A Mg–Mn defect pair (Mg_Ga–Mn_Ga) in wurtzite gallium nitride (space group P6₃mc, No. 186) (ground-state structure at each charge state q) was studied in HSE06 (remark: not checked against measurements), where its transition level above valence band (+1/0) equals 0.88 eV, its pressure coefficient of the transition level's height above the valence band (+1/0) equals 4 meV/GPa and its pressure coefficient of the transition level's depth below the conduction band (+1/0) equals 34 meV/GPa. An F atom (bonded to C; one of 2 alike) of intact adsorbed CHF3 on HfO₂(1̄11) (monoclinic, clean surface) (surface coverage 0.76 nm⁻²) was studied in r2SCAN+rVV10, where its bond length F-C equals 1.32 Å and its height above the adsorbate-free surface's top heavy atom equals 3.0 Å. the aqueous cleavage of the Zn-O bond of Zn(OH)(H2O)2-OZn(OH)(H2O)2 (a cluster model of an oxide of In, Ga, Zn or Sn, such as IGZO or ITO) by water (helped by NH3) (1 M etchant, +3 explicit H2O, hydrolytic cleavage) was studied in r2SCAN-D4/SMD//B3LYP-D4 (remark: this method missed its lab check; the change with temperature is unreliable; the metal has fewer neighbors than in many solids, so may react far more easily than its film; the metal may hold too few waters; ωB97M-V's barriers on metals are below measured ones; forms with a further bridge, which can be much lower, were left out), where its log10 of the Eyring rate per bond in s⁻¹ (80 °C, 1 mol/L of etchant) equals 4.7. An O atom (bonded to 2 In and 1 Ga; to 3 In and 1 Ga without the defect; 3.47 Å from the defect) at an O vacancy holding one H (charge +1; as H on metal; the missing O was bonded to 2 In and 2 Zn; nearest metals Zn at 1.5 Å, In at 2.2 Å, In at 2.3 Å, Zn at 2.3 Å and Zn at 3.4 Å) in amorphous oxide with a metal composition of In:Ga:Zn = 3:1:1 was studied in LAK on r2SCAN geometries (remark: such values missed their lab check; a learned potential made the glass), where its quadrupole coupling C_Q of ¹⁷O equals 4.15 MHz. Within r2SCAN+rVV10, a vacant oxygen site near the boundary between (001)-oriented SnO and its amorphous Al₂O₃ overlayer (3-coordinated site (all Al) in amorphous Al₂O₃, 4.9 Å away from interface 2) (remark: one site in one model; one charge is only metastable; the same calculation in HSE06 missed its lab check) is found to have a transition level above valence band of SnO (+1/0) of -0.45 eV. Co at an interstitial site (Coᵢ) in diamond cubic silicon (charge 0, spin 1/2, about D3d symmetry, nucleus: Co with 6 Si at 2.33 Å, part of the defect and with the most spin) was studied in HSE06 (remark: not HSE06's ground state), where its net spin on the atom (in its Voronoi cell) equals 1.196 electrons, its net s spin on the atom (in its PAW sphere) equals 0.022 electrons, its net p spin on the atom (in its PAW sphere) equals 0.004 electrons and its net d spin on the atom (in its PAW sphere) equals 1.122 electrons. Within PBE0-D3(BJ)/SMD//B3LYP-D4 with no outer waters, [Pb(C₃H₄N₂)(H₂O)₃]²⁺ + C₃H₄N₂ ⇌ [Pb(C₃H₄N₂)₂(H₂O)₂]²⁺ + H₂O in water (ligand, in any protonation state: imidazole) (remark: the same calculation in ωB97M-V/SMD missed its lab check; the method's mean absolute error on like measurements is 10.0 log units) is found to have a log10 of the binding constant at 25 °C of 1.7. substitutional Rh at a top-layer Al site of the Al-terminated Al₃Ta(110) surface was studied in r2SCAN+rVV10 on rescaled rev-vdW-DF2 geometries (remark: the same calculation in rev-vdW-DF2 missed its lab check on pure metals), where its substitution energy (Rh taken from solid Rh, Al returned to solid Al) equals 0.14 eV and its segregation energy (from the like site 5.3 Å deep, negative if this site is favored) equals 0.19 eV.